Computed values

| compound | case | method | remark | classical capture barrier from the configuration-coordinate curves (electron capture at charge 0) [eV] | Marcus capture barrier (electron capture at charge 0) [eV] |
|---|---|---|---|---|---|
| m-zirconium oxide | barium incorporated on the zirconium sublattice, μ_tot(q = 0) = 0 μB, μ_tot(q = -1) = 1 μB | HSE | one charge is never the lowest (negative U); from an extrapolated curve; such barriers missed their lab check, and real ones can be far lower | 0.01 | 0.01 |